DFT results

1. alpha-quartz SiO2 (P3221), As on Si's site next to Sn on Si's site, charge 0, spin 1/2, about C1 symmetry, nucleus: Sn with 4 O at 1.90 to 1.93 Å, part of the defect, 3.25 Å from the atom with the most spin: PBEsol on HSE06 geometries (remark: this charge is never the stable one; the isotropic part lacks core polarization) ¹¹⁹Sn isotropic hyperfine parameter -104 MHz, axial component b of the tin-119 hyperfine tensor (A∥ = A_iso + 2b) -1.64 MHz